First-principles data

HSE06 predicts that Ir at an interstitial site in monoclinic HfO2 (P2_1/c) (charge 0, spin 1/2, about C1 symmetry, nucleus: Hf with 7 O at 2.11 to 2.25 Å and 1 Ir at 2.51 Å, 2.51 Å from the atom with the most spin) (remark: hardly checked against measurements for such a metal; this charge is never the stable one; the isotropic part lacks core polarization) has a ¹⁷⁷Hf A-tensor eigenvalue of smallest magnitude of -11.3 MHz, an intermediate-magnitude principal value of the ¹⁷⁷Hf hyperfine tensor of -11.5 MHz and a largest-magnitude principal value of the ¹⁷⁷Hf hyperfine tensor of -13.9 MHz.